Li2PbSn (P4/mmm), +3% uniaxial strain along [110] by PBE → longitudinal stress in uniaxial tension (+) or compression (−) 1.468 GPa
Ge2Sc2Te5 (P-3m1), +1.5% uniaxial strain along [0001] by LDA → longitudinal stress in uniaxial tension (+) or compression (−) 0.785 GPa
Co3NiCu (R3m), +1.6% uniaxial strain along [0001] by PBEsol (remark: doubtful) → longitudinal stress in uniaxial tension (+) or compression (−) 5.567 GPa
PdAuSn8 (No. 21), +1.6% strain along [010], no Poisson relaxation by PBEsol → longitudinal stress in uniaxial tension (+) or compression (−) 1.219 GPa
HfNF (No. 216), -3.6% strain applied along the [111] axis by PBEsol (remark: doubtful) → longitudinal stress in uniaxial tension (+) or compression (−) -5.584 GPa
GaAlO3 (R3c), -3% uniaxial strain along [0001], other dimensions held by PBE (remark: doubtful) → longitudinal stress in uniaxial tension (+) or compression (−) -11.60 GPa
Cs4SnPI3 (No. 187), +0.5% strain applied along the [0001] axis by PBE → longitudinal stress in uniaxial tension (+) or compression (−) 0.230 GPa
ordered PbS0.5Se0.5 (No. 129), -0.8% strain applied along the [001] axis by PBEsol → longitudinal stress in uniaxial tension (+) or compression (−) -1.209 GPa
AgCu7O4 (R-3m), -4.5% uniaxial strain along [1-100], other dimensions held by PBE → longitudinal stress in uniaxial tension (+) or compression (−) -5.687 GPa
Mo2As2O (No. 166), +3% strain along [0001], no Poisson relaxation by r2SCAN (remark: doubtful) → longitudinal stress in uniaxial tension (+) or compression (−) 4.491 GPa
TaNi3Cu3Ga (No. 47), -2.4% strain along [100], no Poisson relaxation by PBEsol (remark: doubtful) → longitudinal stress in uniaxial tension (+) or compression (−) -6.475 GPa
CaZn2Cu3 (No. 65), +3% strain along [100], no Poisson relaxation by PW91 → longitudinal stress in uniaxial tension (+) or compression (−) 3.709 GPa
Rb2PdAgF6 (No. 139), -3% strain applied along the [001] axis by PBEsol (remark: doubtful) → longitudinal stress in uniaxial tension (+) or compression (−) -2.527 GPa
LaYAl2O6 (No. 155), +3.6% strain along [11-20], no Poisson relaxation by PET-MAD-S 1.6+D3(BJ) (machine-learned potential) → longitudinal stress in uniaxial tension (+) or compression (−) 11.69 GPa
ordered Si0.5Ge2.5N4 (No. 6), +2.4% strain along [010], no Poisson relaxation by PBE → longitudinal stress in uniaxial tension (+) or compression (−) 9.080 GPa
delafossite ScCuO2 (R-3m), +1.2% uniaxial strain along [0001] by PBE (remark: doubtful) → longitudinal stress in uniaxial tension (+) or compression (−) 3.581 GPa